DFT results

An As atom (bonded to 1 Al at 2.43 Å and 3 Ga at 2.45 to 2.46 Å; 4.0 Å from the defect's centre; 4.9 Å into the Al0.25Ga0.75As from the interface) at Ga on As's site (charge 0; spin moment 2 μB; 4.9 Å into the Al0.25Ga0.75As from the interface) in a stack of coherently strained Al0.25Ga0.75As on GaAs(001) was studied in HSE06 (remark: one small model of the interface; the alloy is an ordered stand-in), where its IAO partial charge on As in the ground state equals -0.13 e.